Crystal  Symmetry  System  Method  Remark  Result
pristine Pd(111)  -  ordered monolayer of the phosphonic acid C6H7O3P (R-PO(OH)2 → RPO3H* + ½ H2, R = phenyl), surface density 4.36 molecules per nm², 2 in each cell  rev-vdW-DF2  this kind of calculation missed its lab check; r2SCAN+rVV10's magnetism here may be an artefact; such changes were mostly too negative; without spin, though the layer may be magnetic  ΔΦ -1.82 eV
AbC BaC-stacked ZrSSe on SnSe2, with ZrSSe ordered S-Zr-Se from the bottom  -  stacking listed bottom to top, anions in uppercase, layers strained to a common in-plane lattice constant  r²SCAN+rVV10  not checked against measurements  total energy relative to the AbC AcB stacking -11.33 meV per unit cell; vertical distance between the nearest atomic planes of adjacent layers 3.086 Å; ΔV (top vacuum − bottom vacuum) -114.6 mV; interlayer C-mode frequency (rigid-layer approximation) 15.6 cm-1; layer-breathing phonon frequency with the layers treated as rigid 30.7 cm-1; bottom-to-top interlayer electron transfer Δn 0.40 ×10¹² cm⁻²
InP  F-43m, cubic  ordered alloy with Be substituting for 1 of 8 In atoms, neutral In7BeP8 supercell, space group F-43m, (111)[11-2] shear, all other stress components relaxed  HSE06 on r²SCAN geometries  not checked against measurements; earlier instabilities weren't tested  theoretical shear strength estimated at the r2SCAN peak-stress strain 5.39 GPa
non-crystalline Ga2O3  -  O atom (bonded to 3 Ga at 1.85 to 1.95 Å) (the highest in coupling of 3 such), pristine, quenched model 6  r²SCAN with semicore states  such values missed their lab check; a learned potential made the glass  oxygen-17 quadrupolar coupling C_Q 6.43 MHz
pristine Mo(110)  -  Si atom (bonded to F and 3 C) of intact adsorbed SiMe3F, coverage 0.89 × 10¹⁴ cm⁻²  r²SCAN on r²SCAN+rVV10 geometries  at best metastable, as a reacted form is lower; the hole is probably overscreened in this small cell  net Bader charge of the core-ionized silicon atom, core-hole charge included 2.17 e; Bader electrons gained by the adsorbate upon core-hole creation (overestimates the charge transfer) 0.37
monoclinic ZrO2  P21/c, monoclinic  complex formed by an Al atom occupying a Zr lattice site and a Ga atom occupying a Zr lattice site, charge -1, spin 1/2, about C1 symmetry, nucleus: Zr with 7 O at 2.05 to 2.35 Å, 4.89 Å from the atom with the most spin  r²SCAN on HSE06 geometries  this charge is never the stable one  ⁹¹Zr quadrupole coupling constant C_Q -39.1 MHz; atomic spin population (Voronoi partitioning) 0.001 electrons
Ge dangling bond (backed by three Si) with added F near the interface of SiO2 on relaxed Si0.75Ge0.25(001)  -  at a depth of 0.6 Å in the Si0.75Ge0.25 from interface 2  hybrid DFT (HSE06)  one site in one model; the site was built around H, so may be tight; a lower structure may be missing; not checked against measurements  passivation energy referenced to molecular F2 (negative = exothermic, E_F at mid-gap of Si0.75Ge0.25) -3.75 eV; ΔE_pass for HF → 1/2 H2 passivation (exothermic < 0), E_F at midgap of Si0.75Ge0.25 -0.84 eV
hydroxylated m-HfO2(-111) with 2.3 terminal and 2.3 bridging OH per nm²  -  reaction O-H* + GeCl4 → O-GeCl3* + HCl (first ligand exchange), calculated in a cell of 1.31 square nanometers  HSE06-D3(BJ)//r²SCAN+rVV10  other bonds change too  calculated thin-slab E_g including surface states after reaction and desorption of any gaseous byproduct 4.68 eV; E_HOMO (slab, vs. vacuum, after reaction, any gas product removed) -7.54 eV; lowest unoccupied orbital energy of the slab on the vacuum scale after the step, once any gaseous product has left -2.86 eV